Simulation summary

r2SCAN meta-GGA gives Al4NiYGe2 (R-3m, rhombohedral) a formation energy of -0.57 eV/atom. GGA-PBEsol gives CuFeO2 (C2/m) a mean distance from the Fe site to its 4 nearest neighbours of 1.981 Å. r2SCAN meta-GGA gives ZnAu3La4 (Pmm2, orthorhombic) a density of states within about 0.2 eV of the Fermi level of 0.780 states/eV per atom, a shear modulus (Hill average) of 14.52 GPa, a Young's modulus (Hill average) of 40.42 GPa, a Poisson's ratio (Hill average) of 0.392, a longitudinal speed of sound in a polycrystal of 3.003 km/s and a transverse speed of sound in a polycrystal of 1.265 km/s. r2SCAN+rVV10 predicts that Sr2WTiO6 (C2/m) has a density of states within about 0.2 eV of the Fermi level of 0.280 states/eV per atom.